Calculated properties

## ordered SnTe₀.₂₅S₀.₂₅Se₀.₅ (#123), 3/3 superlattice
DFT-PBE results
lattice constant c: 36.52 Å